Calculated properties

H2 adsorption on clean Ia-3 Y2O3(111), non-dissociative adsorption, θ = 0.52 nm⁻² by r²SCAN+rVV10 → length of the shortest adsorbate-to-surface H-Y bond 2.60 Å, largest Δr(H–H) upon adsorption 0.013 Å